Computed values

Hf2CrN4 (Pnma, #62) was studied in r2SCAN, where its ΔEf equals -1.34 eV per atom.
Al4MgSc5 (P4/mmm, #123) was studied in r2SCAN, where its mean atomic volume equals 19.9 Å³ per atom.